DFT results

We ran r2SCAN meta-GGA on Hf$_{5}$Al$_{2}$C$_{3}$ [R$\bar{3}$m, rhombohedral] and found that its density of states within about 0.4 eV of the Fermi level is 0.260 states/eV per atom.
We ran DFT-LDA on In$_{2}$GaP$_{2}$Bi [P3m1, trigonal] and found that its density of states within about 0.4 eV of the Fermi level is 0.071 states/eV per atom.
We ran DFT (PBE) on a neutral missing Mo atom (VMo) in KMo$_{2}$AgC$_{2}$ [P$\bar{6}$m2, hexagonal] (24-atom cell) and found that its density of states within about 0.4 eV of the Fermi level is 0.582 states/eV per atom.
We ran PBE+D3 on Sn$_{2}$SSe$_{2}$Te [P3m1, trigonal] (under -1% of biaxial strain in the (0001) plane (on the ordered crystal's own axes)) and found that its density of states within about 0.4 eV of the Fermi level is 0.260 states/eV per atom.
When β-Ag2Te [P21/c] is calculated with r2SCAN meta-GGA, the density of states within about 0.4 eV of the Fermi level is 0.127 states/eV per atom.
We ran DFT-LDA on TaTi$_{3}$Si$_{3}$Ge [Pmm2, orthorhombic] (under -1.2% of biaxial strain in the (001) plane (on the ordered crystal's own axes)) and found that its density of states within about 0.4 eV of the Fermi level is 0.586 states/eV per atom.
We ran r2SCAN meta-GGA on HfTa$_{2}$Nb$_{4}$N$_{7}$ [C2/m, monoclinic] and found that its density of states within about 0.4 eV of the Fermi level is 0.355 states/eV per atom.
When a substitutional Mo impurity at the Ta site (MoTa) (site 3 of 3) in Ta$_{5}$NbC$_{6}$ [Pmmm, orthorhombic] (20% Mo) is calculated with DFT (PBE), the density of states within about 0.4 eV of the Fermi level is 0.382 states/eV per atom.
When ordered Sn$_{0.5}$Ge$_{0.5}$ [Iba2, orthorhombic] is calculated with DFT (PBEsol), the density of states within about 0.4 eV of the Fermi level is 0.260 states/eV per atom and the energy of mixing from Sn and Ge in the Ia-3 structure is 20.71 meV/atom.
When Al substituting for Si in PtPdSi [I-4m2] (1 in 8) is calculated with r2SCAN meta-GGA, the density of states within about 0.4 eV of the Fermi level is 0.358 states/eV per atom.
When a neutral Ge vacancy in Pt2GeSi [Pmc21] (32-atom cell) is calculated with r2SCAN meta-GGA, the density of states within about 0.4 eV of the Fermi level is 0.235 states/eV per atom.
When a substitutional B impurity at the C site (BC) (site 3 of 4) in Ge$_{3}$C$_{2}$ [Cm, monoclinic] (12.5% B) is calculated with DFT (PBEsol), the density of states within about 0.4 eV of the Fermi level is 0.173 states/eV per atom.
When a substitutional Si impurity at the Sb site (SiSb) in GeSb$_{2}$Te$_{4}$ [R$\bar{3}$m, rhombohedral] (1 in 8) is calculated with AM05, the density of states within about 0.4 eV of the Fermi level is 0.408 states/eV per atom.
When Zr4CoAu [I422] is calculated with DFT (PBE), the density of states within about 0.4 eV of the Fermi level is 1.312 states/eV per atom.
When Sc$_{2}$CuAl [Fm$\bar{3}$m, cubic] is calculated with DFT (PBEsol), the density of states within about 0.4 eV of the Fermi level is 0.799 states/eV per atom.
We ran DFT (PBEsol) on InBi [P4/nmm, tetragonal] and found that its density of states within about 0.4 eV of the Fermi level is 0.342 states/eV per atom.